Simulation summary

TiGe3O8 [C2/m] was studied in hybrid DFT (HSE06), where its calculated widest DOS gap near the Fermi level EF equals 3.506 eV and its calculated electronic gap between occupied and empty levels equals 3.506 eV.

Bi incorporated on the As sublattice (site 1 of 2) in Ga₃PAs₂ [No. 156] (5.56% Bi doping, in-plane biaxial strain of +0.5%, (0001) orientation (pseudocubic {111})) was studied in PBE0@PBE (remark: doubtful: differences from other cells or methods may come from unequal k-meshes, smearings or other settings), where its calculated widest DOS gap near the Fermi level EF equals 1.889 eV and its calculated electronic gap between occupied and empty levels equals 1.889 eV.

A neutral Al-site vacancy (site 1 of 5) in Al₅InP₆ [No. 156] (48-atom simulation cell) was studied in DFT (r2SCAN) (remark: doubtful: the moment doesn't fit the electron count, so bands are partly filled on this k-mesh), where its calculated widest DOS gap near the Fermi level EF equals 0.848 eV and its calculated electronic gap between occupied and empty levels equals 0.000 eV.

ordered Sc₀.₇₅In₀.₂₅N [No. 139] was studied in DFT (r2SCAN), where its calculated widest DOS gap near the Fermi level EF equals 0.998 eV and its calculated electronic gap between occupied and empty levels equals 0.998 eV.